With optB88-vdW, we obtain for CsRbLa2O4 [P-6m2, hexagonal] a theoretical direct gap E_g,dir of 3.233 eV.
Calculations on VSe [P63/mmc, hexagonal] (-2.4% (10-10) biaxial strain) with r2SCAN (remark: not the ground state) yield a net magnetic moment μ of 1.5 μB per atom.
With MS-B86bl, we obtain for YNiAlGa [Cmc21, orthorhombic] a ΔH_f of -0.7 eV per atom.
Calculations on Yb6O6SeS2 [P-31m, trigonal] with r²SCAN-L (remark: 4f levels left out) yield a theoretical bandgap of 3.0 eV.
With rev-vdW-DF2, we obtain for Zr2TiMoS8 [P-3m1] an average volume per atom of 20 Å3/atom.
With r2SCAN, we obtain for Sn2Ge3Se5 [Immm, orthorhombic] (-3% (001) biaxial strain) a d_max from Ge to its first coordination shell of 2.812 Å and an out-of-plane strain normal to (001) of 2.000 %.
Calculations on LiAgAl2Sn2Se8 [Imm2, orthorhombic] (ε_[001] = +0.5%, uniaxial) with r²SCAN+rVV10 yield a theoretical bandgap of 0.4 eV.
With DD-RSH-CAM, we obtain for C8H8BrNO2 [P21, monoclinic] (under 4 GPa pressure) a theoretical direct gap E_g,dir of 4.869 eV.
With r2SCAN, we obtain for Rb4OsO4 [C2/m, monoclinic] an average distance from the Os site to its 4 nearest neighbors of 1.906 Å.
Calculations on CrRh4RuAl2 [P4/mmm, tetragonal] with SevenNet-l3i5 (machine-learned potential) yield a G_VRH of 68.10 GPa, a VRH Young's modulus of 183.6 GPa, an elastic stiffness c11 of 253.0 GPa, an elastic stiffness c12 of 154.4 GPa, an elastic stiffness c13 of 187.8 GPa and an elastic stiffness c33 of 254.9 GPa.
With HSE06, we obtain for Sn3SeTe2 [C2/c, monoclinic] (-1.6% (001) biaxial strain) a theoretical bandgap of 0.0 eV.
With M06-SX, we obtain for K3Ba6SbP2O3 [C2/m, monoclinic] a theoretical direct gap E_g,dir of 1.143 eV.
With PBEsol, we obtain for TiTaIrRu5 [Pmm2, orthorhombic] an electronic DOS in a window of about ±0.2 eV centered on the Fermi energy of 1.136 states/eV per atom, a G_VRH of 136.8 GPa, a VRH Young's modulus of 355.7 GPa, a Poisson's ratio (Voigt–Reuss–Hill average) of 0.300, a longitudinal wave velocity of the polycrystalline aggregate of 5.931 km s⁻¹ and a S-wave velocity of the polycrystalline material of 3.168 km s⁻¹.
With PBEsol, we obtain for BiNbO4 [Cmc21, orthorhombic] a harmonic mean of the directional hole effective masses of 1.442 m0.
With PET-OMat-S (machine-learned potential), we obtain for MoV2Ge [Ama2, orthorhombic] a ΔH_f of -0.3 eV per atom.
Calculations on IrCo5Ag2 [Amm2] (-0.5% uniaxial strain along [001]) with PBEsol yield an average volume per atom of 13 Å3/atom.